Crystal	Symmetry	System	Method	Remark	Result
vacant O site near the boundary between SiO2 and GaN(1-100)	-	2-coordinated site (all Si) in amorphous SiO2, 5.4 Å away from interface 1	TASK	one site in one model; a metastable level in HSE06; the same calculation in HSE06 missed its lab check	thermodynamic charge-state transition energy (+2/+1) from the valence band top of GaN 1.29 eV
gaseous Sn(NH2)Cl3	-	-	ωB97X-D3(BJ)	-	μ 2.57 D
Si–N bond cleavage in the silicon oxynitride cluster model Si(OSiH3)(NH2)2-NHSiH3 by H3PO4 together with H3O⁺ in aqueous solution	-	with 3 extra water molecules treated explicitly, 1 mol L⁻¹ preassembled etchant, via an associative pathway	r²SCAN-D4/SMD//B3LYP-D4	this method missed its lab check; probably overstates the barrier, as another protonated group would leave first; ωB97M-V's Si-N barriers are far below those from measured etch rates	ΔG‡(25 °C, largest rise from reactants or any earlier minimum) 37.7 kJ mol⁻¹; log10 of the reaction rate per bond in 1/s from the Eyring equation at 25 °C with the preassociated etchant complex at 1 M 6.2
pristine (100) face of MgO	-	ordered monolayer of the thiol C12H26S (R-SH → RS* + H*, R = dodecyl, H* on a surface anion), 3.79 molecules per square nanometre, with 1 in the computational cell	r²SCAN+rVV10 on rev-vdW-DF2 geometries	not checked against measurements; protons moved, so the layer isn't quite the equation's product	grafting energy per molecule from the vapour onto the ungrafted surface (favourable when negative) -1.47 eV
amorphous In-Ga-Zn oxide (In:Ga:Zn = 1:1:2)	-	O atom (bonded to 1 Ga and 2 Zn; 2.39 Å from the defect) at an O vacancy with one H 3.7 Å away (charge -1; as H on metal; the missing O was bonded to 2 Ga and 1 Zn; the metals nearest to the vacant site are Zn at 1.4 Å, In at 1.9 Å, Zn at 2.3 Å, Ga at 3.0 Å and Zn at 3.3 Å)	HSE06 on r²SCAN geometries	such values missed their lab check; a learned potential made the glass; metals trap two of the electrons, and in HSE06 such forms are almost never as stable as charge +1	¹⁷O C_Q -3.90 MHz
rutile SnO2	P42/mnm	vanadium (V, which isn't a vacancy) on Sn's site, net spin 1 μB at charge 0 and 2 μB at charge -1	HISS	such values missed their lab check	PL FWHM (0 K, hole capture, initial charge -1) 0.62 eV
wurtzite AlN with Fe on 4.17% of the cation sites	-	stress-free, one quasi-random Al46Fe2N48 cell, lowest unconstrained path found for polarization reversal in 48 formula units	r²SCAN+rVV10	-	volume per cation site (TS) 21.27 Å3; axial ratio c/a of the saddle-point configuration 1.616; calculated band gap (at the transition state) 2.06 eV
amorphous In-Zn-O with In:Zn = 2:1	-	O atom (neighbours Zn at 2.07 Å (which has 4 O), Zn at 2.07 Å (4 O), In at 2.10 Å (5 O), In at 2.11 Å (6 O)), non-defective cell, melt-quench realization 2, spectrum broadened by 1 eV, photon energies calibrated using the experimental ZnO peak	r²SCAN with a full core hole	not checked against measurements; a learned potential made the glass	O K-edge absorption cross section at the 1st of 4 peaks 0.76 Mb; cross section at the 2nd of 4 maxima in the O K-edge NEXAFS 0.72 Mb; O K-edge XANES peak cross-section (peak 3 of 4) 0.75 Mb; peak absorption cross section σ_peak at the oxygen K edge (4th peak out of 4) 0.47 Mb
diamond cubic Si	Fd-3m	Ge_Si–Si_i, spin-polarized, total moment 1 μB at charge state +1 and 0 μB at charge state 0, not the lowest-energy structure but a metastable one at charge state +1	DFT (r2SCAN)	it has rearranged away from the named sites; one charge is never the lowest (negative U); this method missed its lab check	ε(0/1+) − E_v 0.13 eV; E_c − ε(0/1+) 0.65 eV
indium gallium zinc oxide InGaZnO4	P2/m	Si_Ga–Zn_Ga, cation-ordered structure, total magnetic moment 1 μB for q = +1 and 0 μB for q = 0	DFT (r2SCAN)	one charge would lose its carrier to a band; such barriers missed their lab check, and real ones can be far lower	classical thermal barrier for electron capture from the 1D configuration-coordinate model, starting charge state +1 1.04 eV
bare WC(0001), ending in W	-	ordered monolayer of the amine C4H11N (R-NH2 → RNH2*, R = butyl), 3.9 molecules per nm², 2 per cell	rev-vdW-DF2	-	count of tail torsion angles in the gauche state 0 per cell; average number of bonds to the surface 1 per molecule; average length of the bonds between the molecule's nitrogen and surface tungsten 2.32 Å
cubic Y2O3	Ia-3	N_O–Si_Y, charge +1, C1 symmetry, local vibrational mode: the 3rd highest of 5, shared by the defect's Si and N	DFT (r2SCAN)	its lab check passed, but had no case like this	harmonic vibrational frequency shift on substituting ³⁰Si for the defect's ²⁸Si -9.6 cm⁻¹; ν_harm(¹⁵N) − ν_harm(¹⁴N) for isotopic substitution of the defect N -3.0 cm⁻¹; ¹⁶O → ¹⁸O isotope shift of the harmonic frequency for an O atom 1.69 Å from the defect Si atom -18.5 cm⁻¹